HSE06 hybrid DFT predicts that vacant O site near the boundary between non-crystalline HfO2 and non-crystalline InGa3Zn2O8 (layer: amorphous InGa3Zn2O8, distance from interface 1: 5.0 Å, bonded atoms: 2 Ga + 1 Zn) (remark: one site in one model; one charge is only metastable; includes a wider rearrangement of the stack; a lower structure may be missing; this method missed its lab check) has a +2/+1 trap level above the valence band edge of amorphous InGa3Zn2O8 of 4.59 eV, a depth of the (+2/+1) defect level below the conduction band edge of amorphous InGa3Zn2O8 of -1.73 eV, a +2/+1 trap level above the valence band edge of amorphous HfO2 of 4.18 eV and a depth of the (+2/+1) defect level below the conduction band edge of amorphous HfO2 of 1.38 eV.
TASK predicts that a Ga vacancy with added 2 H near the interface of amorphous Al2O3 on amorphous InGa3Zn2O8 (2.2 Å into the a-InGa3Zn2O8 from interface 1) (remark: one site in one model; one charge is only metastable; the same calculation in HSE06 missed its lab check) has a 0/-1 trap level above the valence band edge of amorphous InGa3Zn2O8 of -1.03 eV.